Simulation summary

HSE06 run on Ca4PtAu, (101) film, about 12 Å thick ({111} on the underlying cubic axes), with Sr for the outermost Ca finished: electronic density of states near the Fermi level (within about 0.2 eV) = 0.262 states/eV per atom
r2SCAN+D3(BJ) run on Cu8Sn [I4/mmm], (001) surface, 7.4 Å film (remark: doubtful: the k-mesh, or the interpolation on it, may be too coarse) finished: electronic density of states near the Fermi level (within about 0.2 eV) = 0.214 states/eV per atom
HISS run on Ni4Pt2Co3 [C2/m, monoclinic], (110) face, 9.7 Å thin film (remark: doubtful: the cells may be in different spin or electronic states, so their differences needn't come from the stated change) finished: electronic density of states near the Fermi level (within about 0.2 eV) = 0.222 states/eV per atom, spin polarization near E_F = -11.63 %, largest on-site spin moment = 2.531 μB
HSE06 run on MnSc3C3 [Cmcm, orthorhombic], (001) face, 11.7 Å thin film finished: electronic density of states near the Fermi level (within about 0.2 eV) = 0.316 states/eV per atom
mTASK run on Al4PdSi [R-3m, rhombohedral], (11-20) face, 4.2 Å thin film (remark: doubtful) finished: electronic density of states near the Fermi level (within about 0.2 eV) = 0.354 states/eV per atom
OFR2 run on Sn2Co2Ca [I4/mmm, tetragonal] finished: electronic density of states near the Fermi level (within about 0.2 eV) = 0.575 states/eV per atom
r2SCAN run on AlLa6Sb2, (10-10)-oriented slab, thickness t ≈ 7 Å (ordered-cell indices) finished: electronic density of states near the Fermi level (within about 0.2 eV) = 1.500 states/eV per atom
WC run on Fe5Si [P-3m1, trigonal], (11-20) face, 7.9 Å thin film finished: electronic density of states near the Fermi level (within about 0.2 eV) = 0.879 states/eV per atom, spin polarization near E_F = -27.73 %, largest on-site spin moment = 2.544 μB